Within HSE06, tetragonal ZrZnBi (#139) is found to have a K_0 of 69 GPa.